Computed values

When K2Pb2Si2O9 (space group Cmcm) is calculated with r2SCAN, the net spin moment is 0.00 μ_B/atom.
When Li2PtS3 (space group C2/m) is calculated with PBE, the enthalpy of formation is -0.81 eV per atom.